First-principles data

At the vdW-DF-C09 level, In2AlP2As (#119) shows a calculated E_g^dir of 0.912 eV.
According to HSE03, defect chalcopyrite cadmium thiogallate (#82) (external pressure of 6 GPa) has a calculated E_g^dir of 3.338 eV. Experiment gives CdGa2S4 (thiogallate, I-4) at ambient pressure a smallest direct gap of 3.25 eV (300 K, forbidden transition, optical).
According to r²SCAN, K4ZnAs2 (#166) (external pressure of 1 GPa) has a calculated E_g^dir of 1.315 eV.
At the GLLB-SC level, AlSb (F-43m) (-1.5% uniaxial strain along [110]) shows a calculated E_g^dir of 2.571 eV. Measurements on unstrained AlSb (zincblende, F-43m) find a smallest direct gap of 2.22 eV (298 K, electroreflectance).
At the HSE06 level, rhombohedral barium titanate (#160) (uniaxial [0001] strain of -1.5%) shows a calculated E_g^dir of 3.854 eV. In the lab, unstrained BaTiO3 (tetragonal, P4mm) shows a smallest direct gap of 3.13 eV (single crystal, 298 K, from k^2 extrapolation, optical absorption edge).
At the LDA level, brucite MgH2O2 (P-3m1) (+1% biaxial strain in the (0001) plane) shows a calculated E_g^dir of 4.587 eV.
At the HSE06@PBE level, LiBC (P63/mmc) (at 12 GPa) shows a calculated E_g^dir of 2.020 eV.
At the HSE06@PBE level, B3 beryllium sulfide shows a calculated E_g^dir of 6.829 eV.